HSE06 hybrid DFT predicts that N4Ra3W [Pbca, No. 61] has a calculated energy gap of 2.60 eV.

HSE06, as a correction to r2SCAN gives the (100) facet of LaLuO3 [Pnma, No. 62] an EA (HSE06) of 0.13 eV and a HSE06-calculated ionization energy (IE) of 6.46 eV.

r2SCAN meta-GGA gives the (001) surface of Pd5PtSi [P4/mmm] a surface energy of 1.68 J m-2.

the study of a defect (r2SCAN+rVV10, against HSE06's band edges) gives Sb-site As in CuAu-ordered In0.5Ga0.5Sb a defect formation energy at mid-gap under the most favorable growth conditions of 0.22 eV.